Calculated properties

Within r2SCAN+rVV10, RuMo$_{7}$Se$_{16}$ in P1, No. 1 (spin-unpolarized) is found to have a ΔH$_{f}$ of -0.66 eV atom⁻¹. Within DFT-r2SCAN, Ca$_{3}$Ru$_{4}$Ge$_{4}$ in I$\bar{4}$3m, No. 217 is found to have a ΔH$_{f}$ of -0.56 eV atom⁻¹.